First-principles data

Crystal; System; Theory; Remark; ZPE-uncorrected reaction energy (electronic energies only) [eV]; ΔrG at 200 °C, pi = 1 bar for every gas [eV]; ΔrG at 300 °C, pi = 1 bar for every gas [eV]; ΔrG at 400 °C, pi = 1 bar for every gas [eV]
overall ALD reaction Mo(CH2CHCHCH2)3(g) + 12 NH3(g) → Mo(s) + 12 HCN(g) + 21 H2(g); -; RPBE//rev-vdW-DF2; this method missed its lab check, putting depositions too far uphill; 22.52; 4.90; 2.21; -0.53
reaction Ru(MeCp)2(g) + 12 HCOOH(g) → Ru(s) + 24 CO(g) + 19 H2(g); -; optB88-vdW//rev-vdW-DF2; this method missed its lab check, putting depositions too far uphill; 27.41; 2.48; -1.68; -5.87
reaction Nb(CH3)3Cl2(g) + 3 SiH4(g) → NbSi2(s) + SiCl2(g) + 9/2 H2(g) + 3 CH4(g); -; r²SCAN+rVV10//rev-vdW-DF2; this method missed its lab check, putting depositions too far uphill; -3.09; -5.28; -5.74; -6.20
deposition of MoSi2(s) from MoF5(g) and 13/4 SiH3Cl(g), releasing 5/4 SiF4(g), 13/4 H2(g) and 13/4 HCl(g); -; RPBE//rev-vdW-DF2; this method missed its lab check, putting depositions too far uphill; -4.30; -5.85; -6.14; -6.45
reaction Co(CO)3(NO)(g) + SiHCl3(g) + 7/2 H2(g) → CoSi(s) + 3 CO(g) + 3 HCl(g) + NH3(g) + H2O(g); -; RPBE//rev-vdW-DF2; this method missed its lab check, putting depositions too far uphill; 0.46; -1.05; -1.43; -1.79
the reaction 2 Rh(acac)(CO)2(g) + 9 AlH(CH3)2(g) → Rh2Al9(s) + 2 CH3CCC(CH3)O(g) + 8 C2H2(g) + 6 CO(g) + 49/2 H2(g); acac: acetylacetonate; rev-vdW-DF2; this method missed its lab check, putting depositions too far uphill; 26.38; 6.10; 2.70; -0.72
reaction 4 CoSi(s) + Co(CH2CHCH2)(CO)3(g) → 5/2 Co2Si(s) + 3/2 SiO2(s) + 19/4 C(s) + 5/4 CH4(g); -; optB88-vdW//rev-vdW-DF2; this method missed its lab check, putting depositions too far uphill; -9.29; -8.63; -8.49; -8.35
reaction NiCl2(g) + 15/4 SiH3Cl(g) → NiSi2(s) + 1/2 SiCl4(g) + 5/4 SiHCl3(g) + 5 H2(g); -; r²SCAN+rVV10//rev-vdW-DF2; this method missed its lab check, putting depositions too far uphill; -4.38; -5.00; -5.10; -5.21
reaction 5 MoI4(g) + 38/3 SiH3Cl(g) → Mo5Si3(s) + 20/3 SiClI3(g) + 3 SiCl2(g) + 19 H2(g); -; r²SCAN+rVV10//rev-vdW-DF2; this method missed its lab check, putting depositions too far uphill; -5.86; -11.40; -12.40; -13.43
overall ALD reaction IrF6(g) + 3 CH3CH2OH(g) → Ir(s) + 3 CH3CHO(g) + 6 HF(g); -; r²SCAN+rVV10//rev-vdW-DF2; this method missed its lab check, putting depositions too far uphill; -2.82; -6.75; -7.48; -8.21
reaction 7 CoSi(s) + Co(iPr-dad)2(g) → 4 Co2Si(s) + Si3N4(s) + 8 C(s) + 8 CH4(g); iPr-dad: 1,4-diisopropyl-1,4-diazabutadiene; RPBE//rev-vdW-DF2; this method missed its lab check, putting depositions too far uphill; -9.34; -14.06; -14.90; -15.73
the reaction Rh(hfac)(CO)2(g) + 1/2 SiH4(g) → Rh(s) + 1/2 SiH3OC(CF3)(CHC(CF3)(O))(g) + 1/2 Hhfac(g) + 2 CO(g); Hhfac: hexafluoroacetylacetone (enol), hfac: hexafluoroacetylacetonate; r²SCAN+rVV10//rev-vdW-DF2; this method missed its lab check, putting depositions too far uphill; 1.16; -0.02; -0.25; -0.48
reaction TaBr5(g) + 7 SiH2Cl2(g) → TaSi2(s) + 5/2 SiHCl3(g) + 5/2 SiH2Br2(g) + 13/2 HCl(g); -; rev-vdW-DF2; this method missed its lab check, putting depositions too far uphill; 3.41; 1.36; 0.96; 0.56
reaction 3 Al(CH3)3(g) + TiI4(g) → Al3Ti(s) + 5/2 C2H6(g) + 4 CH3I(g); -; r²SCAN+rVV10//rev-vdW-DF2; this method missed its lab check, putting depositions too far uphill; 1.40; 1.08; 0.97; 0.88
reaction ScCp2Cl(g) + 2 [AlCl3]2(g) + 7 H2(g) → Al3Sc(s) + AlCl(g) + 2 CpH(g) + 12 HCl(g); -; r²SCAN+rVV10//rev-vdW-DF2; this method missed its lab check, putting depositions too far uphill; 18.84; 15.10; 14.32; 13.56
reaction 5 Al(C2H5)3(g) + TaCl5(g) → Ta(s) + 5 Al(C2H5)2Cl(g) + 5/2 C2H4(g) + 5/2 C2H6(g); -; rev-vdW-DF2; this method missed its lab check, putting depositions too far uphill; -1.75; -4.50; -5.05; -5.59